Task: estimate the r2SCAN on r2SCAN+rVV10 geometries result for a surface Ta atom (bonded to 10 Ta, and to Ti of the adsorbate; 0.3 Å below the adsorbate-free surface's top heavy atom) beside the adsorbed product of the step TiCl3* → TiCl2* + Cl* (earlier: TiCl4 dissociates at its bond to Cl) on clean Ta(110) (adsorbate coverage of 0.81 per nm²) (remark: may be in another magnetic state; the product may have lower forms).
Answer: net Bader charge of the tantalum atom in the ground state -0.36 e and net Bader charge of the core-ionized tantalum atom, core-hole charge included -1.07 e